formula; symmetry; method; remark; magnetization M [μB/atom]
Ca2TiWO6; P21/c, no. 14; r2SCAN+U; -; 0.0
Ni3In2Se2 shandite; -; r2SCAN+rVV10; -; 0.0
Si3As4; I-42m, no. 121; r2SCAN+rVV10; -; 0.0
MoTe7S16; R-3m, no. 166; HSE06+D3; -; 0.1
Ga8BiAs7; F-43m, no. 216; HSE06 hybrid DFT; -; 0.0
KGaSi2S6; P1, no. 1; HSE06 hybrid DFT; -; 0.0
MgHg4Se5; I-4, no. 82; r2SCAN+rVV10; -; 0.0
LuTiSb; I4/mmm, no. 139; r2SCAN meta-GGA; -; 0.0
Bi15Sc16HfS48; R3, no. 146; r2SCAN meta-GGA; the magnetic order is undecided; 0.0
Y2AgTe; Cmcm, no. 63; r2SCAN+rVV10; -; 0.0
Mg5Pd; P-62m, no. 189; r2SCAN meta-GGA; -; 0.0
K2Hf3Se6; C2/m, no. 12; r2SCAN meta-GGA; -; 0.0